{"compound": "InB₇P₆As₂", "space_group": "P3m1, #156", "system": "+1.6% (0001) biaxial strain, out-of-plane dimension fixed", "method": "PBEsol+D3(BJ)", "density of states within about 0.4 eV of the Fermi level [states/eV per atom]": 0.120}